Calculated properties

* triniobium aluminide in Pm3̄n, random vacancies on the Al sublattice, c = 6.2/100 per lattice site, or 25% relative to Al sites only: PBEsol (remark: the lattice partly rebuilt itself on relaxing; not fully relaxed) typical nearest-neighbor distance d(Al–Al) 4.35 Å, typical separation of Al from its nearest Nb neighbour 2.80 Å, typical nearest-neighbor distance d(Nb–Nb) 2.56 Å